DFT results

[optB88-vdW] Ti2Pd2SiGe (space group P21/m), 2 + 2 superlattice (remark: doubtful: the average over energy may be far from the value at the Fermi level itself, and can even change the other way): average DOS within approximately ±0.4 eV of the Fermi level = 0.481 states/eV per atom
[MS-PBEl] Ti-Al-Ru compound TiAlRu (space group Pmmm), 1:1 superlattice: average DOS within approximately ±0.4 eV of the Fermi level = 0.696 states/eV per atom
[r2SCAN meta-GGA] silver indium selenide AgInSe2 (space group R3m): average DOS within approximately ±0.4 eV of the Fermi level = 0.159 states/eV per atom
[r2SCAN meta-GGA] Sr-Ag-Au compound SrAgAu4 (space group P-6m2): average DOS within approximately ±0.4 eV of the Fermi level = 0.344 states/eV per atom
[AM05] Fe2Co4AlGa (space group P4/mmm), 1 + 1 superlattice: average DOS within approximately ±0.4 eV of the Fermi level = 0.489 states/eV per atom, degree of spin polarisation around EF = -10.15 %, largest single-site spin moment (m_max) = 2.778 μ_B
[DFT-LDA] Mn4Co2SnSi (space group P-4m2), 1 + 1 superlattice: average DOS within approximately ±0.4 eV of the Fermi level = 0.932 states/eV per atom, degree of spin polarisation around EF = 35.31 %, largest single-site spin moment (m_max) = 2.816 μ_B
[vdW-DF3-opt1] platinum tungsten selenide PtWSe4 (space group R-3m), 2:2 superlattice: average DOS within approximately ±0.4 eV of the Fermi level = 0.343 states/eV per atom
[HSE06 hybrid DFT] Cu4SnGeS2Te4 (space group Pmn21), 2 + 2 superlattice: average DOS within approximately ±0.4 eV of the Fermi level = 0.142 states/eV per atom
[GGA-PBEsol] Nb-Co-Rh compound Nb6CoRh (space group P-4m2), 2:2 superlattice: average DOS within approximately ±0.4 eV of the Fermi level = 0.964 states/eV per atom
[r2SCAN meta-GGA] Fe-Co-Zn-Ga compound FeCo4ZnGa2 (space group P4/mmm): average DOS within approximately ±0.4 eV of the Fermi level = 0.785 states/eV per atom, degree of spin polarisation around EF = -43.83 %, largest single-site spin moment (m_max) = 2.963 μ_B
[DFT-LDA] CsCl-type RhHf: average DOS within approximately ±0.4 eV of the Fermi level = 0.914 states/eV per atom
[optB86b-vdW] Cr4Mn6AlIn (space group P4/mmm), 1 + 1 superlattice: average DOS within approximately ±0.4 eV of the Fermi level = 0.957 states/eV per atom